Computed values

When the Sc–Zr complex (Sc_{Al}–Zr_{Al}) in aluminium nitride (charge -1, spin 1, about Cs symmetry, nucleus: N with 2 Al at 1.80 Å, 1 Zr at 2.09 Å and 1 Sc at 2.12 Å, 2.09 Å from the atom with the most spin) is calculated with PBEsol on HSE06 geometries (remark: the sign means little, as η is near 1), the e²Qq/h (¹⁴N) is -0.60 MHz. We ran r2SCAN on HSE06 geometries on the Be–vacancy complex (Be_{Ga}–V_{Ga}) in gallium mononitride (charge -2, spin 1, about C1 symmetry, nucleus: N with 1 Be at 1.76 Å and 2 Ga at 1.92 to 1.93 Å, with the most spin) and found that its e²Qq/h (¹⁴N) is 4.19 MHz and its net spin within the atom's Voronoi cell is 0.842 electrons. When interstitial Rh in β-Si3N4 [P63/m] (charge 0, spin 1/2, about C1 symmetry, nucleus: N with 3 Si at 1.75 Å and 1 Rh at 2.38 Å, 2.38 Å from the atom with the most spin) is calculated with r2SCAN on HSE06 geometries, the e²Qq/h (¹⁴N) is -1.41 MHz and the net spin within the atom's Voronoi cell is 0.025 electrons. We ran r2SCAN on HSE06 geometries on the N–N complex (N_{O}–N_{O}) in monoclinic zirconium(IV) oxide (charge +3, spin 1/2, on the O site with 3 Zr at a mean 2.09 Å and the O site with 3 Zr at a mean 2.09 Å, about C1 symmetry, nucleus: N with 1 N at 1.18 Å and 3 Zr at 2.36 to 2.86 Å, part of the defect and with the most spin, mean of 2 alike) and found that its e²Qq/h (¹⁴N) is 3.95 MHz and its net spin within the atom's Voronoi cell is 0.379 electrons. When the Be–vacancy complex (Be_{B}–V_{N}) in c-boron nitride (charge -1, spin 1/2, about Cs symmetry, nucleus: N with 4 B at 1.54 to 1.56 Å, 1.54 Å from the atom with the most spin, mean of 2 alike) is calculated with r2SCAN on HSE06 geometries, the e²Qq/h (¹⁴N) is 0.18 MHz and the net spin within the atom's Voronoi cell is 0.020 electrons. When a substitutional Ni impurity at the Si site (Ni_{Si}) in sinoite (disilicon dinitride oxide) (charge 0, spin 2, about C1 symmetry, nucleus: N with 2 Si at 1.70 Å and 1 Ni at 1.84 Å, 1.84 Å from the atom with the most spin) is calculated with r2SCAN on HSE06 geometries, the e²Qq/h (¹⁴N) is -0.76 MHz and the net spin within the atom's Voronoi cell is 0.343 electrons. We ran hybrid DFT (HSE06) on the Ta–N complex (Ta_{Hf}–N_{i}) in baddeleyite-type hafnium(IV) oxide (charge -3, spin 1/2, about C1 symmetry, nucleus: N with 1 Ta at 2.10 Å, 3 Hf at 2.12 to 2.23 Å and 1 O at 2.38 Å, part of the defect, 2.1 Å from the atom with the most spin) (remark: the sign means little, as η is near 1) and found that its e²Qq/h (¹⁴N) is -0.63 MHz and its EFG asymmetry parameter η is 0.97.